Computed values

crystal  space group  theory  result
ThBe2H2  P-3m1, #164  DFT-PBEsol  minimum eigenvalue of the electron-phonon resistivity tensor ρe-ph at room temperature 9.30 micro-ohm cm; electrical resistivity anisotropy ratio (max/min) 2.71; resistivity due to phonon scattering at 77 K, calculated with Ziman's formula 1.30 micro-ohm cm; temperature coefficient of resistivity (TCR) due to electron-phonon scattering at room temperature 0.50 % per K; Drude relaxation time at room temperature 55.1 fs; plasma frequency (PBEsol) 2.35 eV
Pd2AgH2  P-3m1, #164  DFT-r2SCAN  density 9.67 g/cm³; DOS at EF 0.24 per eV per atom
Sr3In8Pb2Te3  P4/mmm, #123  r²SCAN+rVV10  heat of formation -0.68 eV per atom
NaSrNi2N2  P4/mmm, #123  DFT-r2SCAN  heat of formation -0.34 eV per atom
TiGeSb  P4/nmm  DFT-PBEsol  minimum eigenvalue of the electron-phonon resistivity tensor ρe-ph at room temperature 16.07 micro-ohm cm; electrical resistivity anisotropy ratio (max/min) 3.76; square-wire resistivity ρ (w = 8 nm, T = 300 K) 34.3 micro-ohm cm
Li2BaBi2  I4/mmm, #139  DFT-PBE  cell volume per atom 28.6 Å3/atom
ordered In1.5Al0.5Se3  Cm, #8  r²SCAN+rVV10  total magnetic moment per atom 0.00 Bohr magnetons per atom
ScMoO4  C2/m, #12  r²SCAN+rVV10  ε(0) 103.1